Calculated properties

We ran PET-OMat-S (machine-learned potential) on orthorhombic B4MoV2 (space group Immm, no. 71) and found that its mean atomic volume is 9.0 Å³ per atom. We ran r2SCAN+D3(BJ) on rhombohedral S4Se2Sn3 (space group R3, no. 146) and found that its CBM effective mass is 0.40 m₀. We ran r²SCAN on the Ga(Ru) defect in rhombohedral Ba2LaO6Ru (space group R-3, no. 148) (1 of 4 replaced) (remark: not the ground state; doubtful) and found that its total spin magnetic moment of the cell is 7 μB. We ran optPBE-vdW on hexagonal C2SbSiTi4(11-20) surface (space group P-6m2, no. 187) (film 4.7 angstroms in thickness) (remark: doubtful: it includes the strain energy of another functional's geometry) and found that its surface formation energy is 2.02 J/m2.